[HSE06] Au5Sn [R32], +3% biaxial strain in the (0001) plane: mean in-plane normal stress in the tension-positive convention = 2.079 GPa
[OFR2] CaCuO2 [Cmmm, #65], +3% biaxial strain in the (010) plane, other dimensions held: electronic DOS in a window of about ±0.2 eV centered on the Fermi energy = 0.277 states/eV per atom